Computed values

compound  functional  remark  result
cubic LiZn (110) on cubic Lu$_2$O$_3$ (110)  r2SCAN+rVV10 with HSE06 band edges  this method failed a lab check: a barrier's change between two metals on one substrate  n-SBH 1.84 eV; p-SBH 3.88 eV
Pnma SrSnO3(010) on I4/m Ba2CaWO6(001)  r2SCAN+rVV10  -  W$_{sep}$ 3.07 J/m2; closest atomic contact across the interface 1.97 Å; interfacial dipole 1.80 eV
film of tetragonal AlInAs$_2$ (100) [zincblende (110)] on tetragonal GeO$_2$ (110)  r2SCAN+rVV10 with HSE06 band edges  -  valence band offset ΔE$_v$ (positive if lower in GeO$_2$) 2.42 eV; conduction band offset ΔE$_c$ (positive if lower in GeO$_2$) 0.07 eV
Fm-3m Al(110) on Cmcm TlI(001)  r2SCAN+rVV10 with HSE06 band edges  this method failed a lab check: a barrier's change between two metals on one substrate  p-SBH 1.66 eV
amorphous ZrO$_2$–crystalline Hf$_3$VN$_4$ interface  r2SCAN with HSE06 band edges  a learned potential made the glass; doubtful  p-SBH 4.341 eV
film of Ag (001) on B-type pentoxide-structured Nb$_2$O$_5$ (111)  r2SCAN+rVV10 with HSE06 band edges  -  n-SBH 0.51 eV
amorphous ZrO$_2$ deposited on 4H-SiC  r²SCAN  a learned potential made the glass  gate dielectric density 5.262 g/cm³; electronic dielectric constant of the gate insulator 4.525
orthorhombic Pd$_2$B (110)/orthorhombic KAs (001) interface  r2SCAN+rVV10  -  closest atomic contact across the interface 2.53 Å; interfacial dipole 2.79 eV
cubic BAs (111)B/hexagonal MoTe$_2$ (0001) interface  r2SCAN+rVV10  -  W$_{sep}$ 0.55 J/m2; closest atomic contact across the interface 3.49 Å
amorphous B$_{0.7}$Sc$_{0.3}$O$_{0.91}$N$_{0.39}$ deposited on 4H-SiC  r2SCAN with hybrid band edges  a learned potential made the glass  valence band offset ΔE$_v$ (positive if lower in B$_{0.7}$Sc$_{0.3}$O$_{0.91}$N$_{0.39}$) 1.358 eV
HfS2 on WSi2N4  r2SCAN+rVV10 with HSE06 band edges  this method failed a lab check: barrier for holes  valence band offset ΔE$_v$ (positive if lower in HfS$_2$) 1.224 eV
Ru (10$\bar{1}$1) contact to monolayer arsenene  r2SCAN+rVV10 with HSE06 band edges  the sheet didn't stay whole; this method failed a lab check: a barrier's change between two contacts, against spectra  n-SBH 0.973 eV; p-SBH 1.132 eV